Simulation summary

r2SCAN+rVV10 gives Li incorporated on the Hf sublattice in AlB2-type hafnium diboride (substituted fraction x = 1/8) a DOS near E_F (about ±0.4 eV) of 0.127 states/eV per atom.

LDA gives Ga3AlLa4 (space group C2/m, no. 12) a DOS near E_F (about ±0.4 eV) of 0.636 states/eV per atom.